Computed values

Within LAK on r2SCAN geometries, an O atom (bonded to 3 In and 1 Ga; 3.57 Å from the defect) at two interstitial H from a split H2 (charge 0; as one H on metal and a hydroxyl; the metals nearest to either H are In at 1.7 Å, Ga at 2.5 Å, In at 2.7 Å, In at 2.8 Å and In at 3.0 Å) in In-Ga-O in the amorphous phase (In:Ga at. ratio 2:1) (remark: such values missed their lab check; a learned potential made the glass) is found to have a C_Q(¹⁷O) of -3.25 MHz.